r2SCAN+rVV10 predicts that TaNi2Te2S (space group P2_1/m, No. 11) has a total DOS at the Fermi energy calculated with SOC of 0.50 per eV per atom. r2SCAN+rVV10 gives La2NI2Cl (space group C2/m, No. 12) a theoretical single-layer band gap of 2.17 eV, a theoretical monolayer direct band gap of 2.30 eV and a theoretical single-layer band gap including spin-orbit interaction of 2.14 eV. r2SCAN+rVV10 gives the (100) face of NH4AlF4 (ammonium tetrafluoroaluminate) (space group P4_2/mbc, No. 135) (terminated by F over H, from the bulk band edges) a CBM depth below vacuum of 1.4 eV. HSE06 predicts that a tellurium antisite on the mercury site in HgBeTe2 (space group I-42d, No. 122) has an E(2+/1+) - E_VBM of 0.08 eV, an E_CBM - E(2+/1+) of 1.82 eV, an E(1+/0) - E_VBM of 0.36 eV, an E_CBM - E(1+/0) of 1.55 eV, an E(0/1-) - E_VBM of 1.43 eV and an E_CBM - E(0/1-) of 0.47 eV. r2SCAN+rVV10 with HSE06 band edges gives substitutional lithium on the beryllium site in CdBeTe2 (space group I-42d, No. 122) (growth conditions most conducive to defect formation) a midgap formation energy of -0.18 eV. r2SCAN with HSE06 band edges predicts that a hydrogen interstitial defect in Li4InAsO6 (space group C2, No. 5) (growth conditions most conducive to defect formation) has a formation energy at the VBM for charge state +1 of -1.73 eV, a formation energy at the VBM for charge state 0 of 2.28 eV and a formation energy at the VBM for charge state -1 of 5.63 eV. HSE06 predicts that an arsenic monovacancy in SrCuAs (space group P6_3/mmc, No. 194) (remark: further charges may be stable) has an E(1+/0) - E_VBM of 0.51 eV and an E_CBM - E(1+/0) of 0.03 eV. r2SCAN+U predicts that AgNiF5 (space group C2/c, No. 15) has an average volume per atom of 13 Å^3/atom. r2SCAN with HSE06 band edges predicts that substitutional aluminum on the magnesium site in tetragonal barium magnesium disilicate has a zero-phonon line (ZPL) for hole capture at q = 0 of 5.85 eV, a Franck-Condon shift dFC for capture of a hole by a center of charge 0 of 1.54 eV, a mean energy of the phonons coupled to hole capture by a centre of charge 0 of 52 meV, a lower bound on the electron–phonon coupling strength (Huang–Rhys S) for hole capture at defect charge 0 of 29.6, a classical energy barrier for hole capture by multiphonon emission at charge 0 of 3.03 eV and a PL peak position for radiative hole capture by the 0 charge state of 4.32 eV. r2SCAN+rVV10 gives Ba2In5P5(001) (space group Pnma, No. 62) (terminated by InP over In and P, from the bulk band edges) a CBM depth below vacuum of 3.7 eV. HSE06 predicts that NaHoSe2(10-14) (space group R-3m, No. 166) (terminated by NaHoSe2 over NaHoSe2, from the bulk band edges) (remark: 4f levels left out) has an ionization energy of 5.5 eV. HSE06 predicts that the (111) face of BiInO3 (bismuth indate) (space group C2/c, No. 15) (terminated by half a layer of O over Bi, from the bulk band edges) has an ionization energy of 6.5 eV. r2SCAN with HSE06 band edges predicts that interstitial H in Ag2GaAlO4 (space group P-3m1) (in equilibrium with the phases into which the crystal would decompose) (remark: further charges may be stable) has a midgap formation energy of 1.70 eV. r2SCAN with HSE06 band edges predicts that interstitial Ti in diamond cubic Si (space group Fd-3m) (in the growth that favours it most) (remark: further charges may be stable) has a formation energy at the VBM for charge state +3 of 2.37 eV, a formation energy at the VBM for charge state +2 of 1.97 eV and a formation energy at the VBM for charge state +1 of 2.18 eV. r2SCAN+rVV10 gives C20H10BF2N3S4 (space group P-1, No. 2) an average volume per atom of 12 Å^3/atom. r2SCAN with HSE06 band edges predicts that the phosphorus self-interstitial in Na3BP2 (space group P2_1/c, No. 14) has a zero-phonon line energy E_ZPL for capture of an electron by the defect with charge 0 of 1.39 eV, a dFC (electron capture, initial charge state 0) of 0.45 eV, an average phonon energy ⟨ħω⟩ for electron trapping at a defect of charge 0 of 44 meV, a lower limit on the Huang–Rhys factor for electron capture by a center of charge 0 of 10.3, a classical activation energy for non-radiative electron capture by a centre of charge 0 of 0.49 eV and an emission peak energy for radiative electron capture in charge state 0 of 0.94 eV. r2SCAN with HSE06 band edges predicts that N on O's site in MgGeTeO6 (space group P-31c) has a zero-phonon line (ZPL) for hole capture at q = -1 of 3.17 eV, a Franck-Condon shift dFC for capture of a hole by a center of charge -1 of 1.16 eV, a mean energy of the phonons coupled to hole capture by a centre of charge -1 of 67 meV, a lower bound on the electron–phonon coupling strength (Huang–Rhys S) for hole capture at defect charge -1 of 17.2, a classical energy barrier for hole capture by multiphonon emission at charge -1 of 0.88 eV and a PL peak position for radiative hole capture by the -1 charge state of 2.01 eV. r2SCAN+rVV10 with HSE06 band edges predicts that Sb on Sn's site in BaSnS3 (space group Pnma) (in the growth that favours it most) has a formation energy at the VBM for charge state +1 of -0.56 eV. r2SCAN+rVV10 with HSE06 band edges gives substitutional indium on the cadmium site in ordered Mg0.25Cd0.25Zn0.5Se (space group I-42m, No. 121) (growth conditions most conducive to defect formation) (remark: further charges may be stable) a midgap formation energy of -0.15 eV. HSE06 gives substitutional aluminum on the titanium site in ordered Zr0.75Ti0.25O2 (space group I-42m, No. 121) an E(1+/1-) - E_VBM of 1.09 eV and an E_CBM - E(1+/1-) of 4.04 eV. r²SCAN predicts that Sr2Ca(PO4)2(10-11) (space group R-3m, No. 166) (terminated by half a layer of Ca over Sr) has a Ca surface-atom displacement along the outward normal, referenced to the slab center of -0.69 angstrom. RPA+ on HSE06's orbitals predicts that interstitial calcium diffusion in hexagonal lanthana (2+ charge state) (remark: this method missed its lab check) has a barrier height for (0 0 1) in-plane migration of 1.64 eV. r2SCAN+U+rVV10 predicts that Ta2VF12(011) (space group P-1, No. 2) (terminated by F over F and F) has a sphere-integrated magnetisation of the outermost vanadium atoms of 2.23 Bohr magnetons. r2SCAN with HSE06 band edges predicts that substitutional chromium on the yttrium site in NaY(PO4)F (space group C2/m, No. 12) (growth conditions most conducive to defect formation) (remark: further charges may be stable) has a formation energy at the VBM for charge state -3 of 19.85 eV. r2SCAN+U gives mullite-type Bi2Fe4O9(010) (terminated by Bi over 2 O and Fe) a γ_avg of 0.78 J m-2 and an average isotropic surface stress (positive = tensile) of 1.4 N/m. r2SCAN with HSE06 band edges predicts that vysotskite (palladium(II) sulfide) (remark: only lower bounds) has a p-type pinning level above the valence band edge of -0.63 eV and an n-type doping limit (E_CBM − EF) of -1.16 eV. r2SCAN+rVV10 with HSE06 band edges predicts that Cl on F's site in RhSF (space group P3m1) (in the growth that favours it most) has a midgap formation energy of 0.39 eV. r2SCAN with HSE06 band edges predicts that substitutional tin on the indium site in Cu2InBSe4 (space group I-4, No. 82) has an E(1+/0) - E_VBM of 1.14 eV, an E_CBM - E(1+/0) of 0.57 eV, an E(0/1-) - E_VBM of 1.48 eV and an E_CBM - E(0/1-) of 0.24 eV. r2SCAN+U predicts that Na2Mn3Cl8(11-23) (space group R-3m, No. 166) (terminated by 0.5 Cl (out of 2 Cl) over half a layer of Mn, 1.5 Cl (out of 2 Cl) and Cl) has a Cl surface-atom displacement along the outward normal, referenced to the slab center of -0.05 angstrom. HSE06 gives substitutional arsenic on the silicon site neighboring a hydrogen interstitial defect in alpha-quartz silicon dioxide (remark: As_Si–H_i(+2) is lower with its parts further apart) a metastable E(2+/1+) - E_VBM of 2.27 eV and a metastable E_CBM - E(2+/1+) of 5.52 eV. HSE06 predicts that CuTi2O2(PO4)2(100) (space group P2_1/c, No. 14) (terminated by half a layer of Cu over O, from the bulk band edges) has an ionization energy of 9.2 eV. r2SCAN+rVV10 with HSE06 band edges predicts that Ba on K's site in K3NbSe4 (space group Pnma) (site 8d at 0.06 0.55 0.29) (remark: further charges may be stable) has a zero-phonon line (ZPL) for hole capture at q = 0 of 1.98 eV, a Franck-Condon shift dFC for capture of a hole by a center of charge 0 of 0.40 eV, a mean energy of the phonons coupled to hole capture by a centre of charge 0 of 23 meV, a lower bound on the electron–phonon coupling strength (Huang–Rhys S) for hole capture at defect charge 0 of 17.4, a classical energy barrier for hole capture by multiphonon emission at charge 0 of 1.57 eV and a PL peak position for radiative hole capture by the 0 charge state of 1.58 eV.